Calculated properties

OH-terminated m-HfO2(001) (7.6 bridging OH nm⁻²), surface Hf atom (bonded to 6 O, and to F of the adsorbate; 1.1 Å below the adsorbate-free surface's top heavy atom) beside reacted MoF6 (split into F5MoO (with O from the slab, on Hf) and F (on Hf)), areal coverage of 0.95 per square nanometer by HSE06 ΔSCF on r2SCAN+rVV10 geometries (remark: its lab check passed, but had no case like this; its calibration, in a metal, may not carry over; other products may be lower; less sure for a transition metal in a compound) => Hf 4f7/2 core ionization energy (relative to the vacuum level of the surface with no adsorbate, calibrated using one experimental peak) 21.41 eV